First-principles data

## a free-standing (001) film of 6 cation layers cut from θ (C2/m) Al2O3, indexed on a 11.8 × 2.9 × 5.6 Å cell, 2×1 cell, with 2 HF taken up on each face per 34 Å² cell
one-shot HSE06 on r2SCAN+rVV10 orbitals and geometries results
remark: not checked against measurements; sensitive to the arrangement of H; the k-mesh can miss a band edge
ionisation energy (mean of both faces): 9.14 eV
electron affinity (mean of both faces): 2.33 eV
computed band gap (counting any surface states): 6.81 eV

## unsupported (100) nanosheet comprising 6 cationic layers of orthorhombic Pca21-Hf0.5Zr0.5O2, polar axis c, Hf and Zr in alternate planes, at -1.5% biaxial strain, bare
HSE06 on r2SCAN+rVV10 geometries results
remark: not checked against measurements; the k-mesh can miss a band edge
ionisation energy (polarization's positive face): 8.27 eV
ionisation energy (polarization's negative face): 8.46 eV
electron affinity (polarization's positive face): 3.16 eV
electron affinity (polarization's negative face): 3.36 eV
computed band gap (counting any surface states): 5.11 eV

## unsupported 6-cation-layer slab model of the rutile (P42/mnm) SnO2 (100) surface, 2×1 cell, with 2 HCl taken up on each face per 30 Å² cell
r2SCAN+rVV10 results
remark: not checked against measurements; sensitive to the arrangement of H; the k-mesh can miss a band edge
ionisation energy (mean of both faces): 7.35 eV
electron affinity (mean of both faces): 6.15 eV
computed band gap (counting any surface states): 1.20 eV

## a free-standing (100) film of 6 cation layers cut from antipolar orthorhombic (Pbca) ZrO2, indexed on a 10.1 × 5.3 × 5.1 Å cell, with 2 × (O added as a peroxide) on each face per 27 Å² cell
HSE06 on r2SCAN+rVV10 geometries results
remark: this method missed its lab check; the k-mesh can miss a band edge
ionisation energy (from the bulk band edge, mean of both faces): 10.36 eV

## unsupported 6-cation-layer HfO2 (001) slab cleaved from the monoclinic P21/c phase, with 1 × (O replaced by 2 Cl) on each face per 26 Å² cell
r2SCAN+rVV10 results
remark: the same calculation in HSE06 missed its lab check; the k-mesh can miss a band edge
ionisation energy (from the bulk band edge, mean of both faces): 8.39 eV

## unsupported 6-cation-layer slab model of the rutile (P42/mnm) TiO2 (100) surface, 2×2 cell, with 1 × (O replaced by 2 F) on each face per 54 Å² cell
one-shot HSE06 on r2SCAN+rVV10 orbitals and geometries results
remark: not checked against measurements; the k-mesh can miss a band edge
ionisation energy (face with the higher vacuum level): 8.84 eV
ionisation energy (face with the lower vacuum level): 8.81 eV

## (110) slab in vacuum with 10 cation layers cleaved from bulk rock-salt MgO (space group Fm-3m), 2×2 cell, with 1 NH3 taken up on each face per 50 Å² cell
r2SCAN+rVV10 results
remark: the same calculation in HSE06 missed its lab check; sensitive to the arrangement of H; the k-mesh can miss a band edge
ionisation energy (from the bulk band edge, mean of both faces): 5.76 eV

## unsupported 6-cation-layer ZrO2 (-111) slab cleaved from the monoclinic P21/c phase, bare, doped with 2 Gd for Zr and 1 O vacancy per 44 Å² cell, dopants in the second cation layer
one-shot HSE06 on r2SCAN+rVV10 orbitals and geometries results
remark: not checked against measurements; the k-mesh can miss a band edge; 4f levels left out
ionisation energy (face near the dopants): 7.12 eV
ionisation energy (far face): 7.19 eV
electron affinity (face near the dopants): 2.30 eV
electron affinity (far face): 2.36 eV
computed band gap (counting any surface states): 4.83 eV

## unsupported 6-cation-layer HfO2 (-111) slab cleaved from the monoclinic P21/c phase, 2×1 cell, bare, doped with 1 Si for Hf per 87 Å² cell, dopants in the middle layers
r2SCAN+rVV10 results
remark: not checked against measurements; the k-mesh can miss a band edge
ionisation energy (face with the higher vacuum level): 6.86 eV
ionisation energy (face with the lower vacuum level): 6.62 eV
electron affinity (face with the higher vacuum level): 2.85 eV
electron affinity (face with the lower vacuum level): 2.61 eV
computed band gap (counting any surface states): 4.01 eV

## a free-standing (100) film of 6 cation layers cut from rock salt (Fm-3m) ZnO, bare
r2SCAN+rVV10 results
remark: not checked against measurements; the k-mesh can miss a band edge
ionisation energy (mean of both faces): 5.25 eV
electron affinity (mean of both faces): 3.88 eV
computed band gap (counting any surface states): 1.37 eV

## a free-standing (-111) film of 6 cation layers cut from monoclinic (P21/c) HfO2, bare, doped with 2 La for Hf and 1 O vacancy per 44 Å² cell, dopants in the outermost cation layer
one-shot HSE06 on r2SCAN+rVV10 orbitals and geometries results
remark: not checked against measurements; the k-mesh can miss a band edge
ionisation energy (face near the dopants): 5.93 eV
ionisation energy (far face): 7.60 eV
electron affinity (face near the dopants): 1.02 eV
electron affinity (far face): 2.69 eV
computed band gap (counting any surface states): 4.91 eV